{"formula": "HfMnAu₆", "sg": "C2/m, no. 12", "case": "+1.2% [010] uniaxial strain", "xc": "HISS", "net magnetic moment [μB/atom]": 0.6}
{"formula": "Cs₃H₂F", "sg": "P3̄m1, no. 164", "xc": "PBEsol", "hole mass (harmonic mean over directions) [m_e]": 1.384, "median energy of the optical transitions [eV]": 8.493, "energy relative to the Cmcm structure [meV/atom]": -0.62, "shear modulus (Hill average) [GPa]": 8.67, "Young's modulus (Hill average) [GPa]": 21.60}
{"formula": "CoNi₅", "sg": "P4/mmm, no. 123", "case": "+1.5% (001) biaxial strain, out-of-plane dimension fixed", "xc": "r²SCAN-L", "net magnetic moment [μB/atom]": 0.8}
{"formula": "Pt2MoTeSe5", "sg": "Cm", "xc": "PBEsol", "elastic Debye temperature [K]": 200.2}
{"formula": "Lu₅Se₄O", "sg": "I4/mmm, no. 139", "xc": "HSE06", "density of states within about 0.2 eV of the Fermi level [states/eV per atom]": 0.357}
{"formula": "Ru₄CuPt₃Al₈", "sg": "I4/mmm, no. 139", "xc": "PBEsol", "volume [Å³/atom]": 13}
{"formula": "Y₂AsTe", "sg": "R3̄m, no. 166", "xc": "r²SCAN", "volume [Å³/atom]": 27}
{"formula": "MnFe₂Pt₂Ni₅", "sg": "P4/mmm, no. 123", "xc": "PBEsol", "net magnetic moment [μB/atom]": 1.2}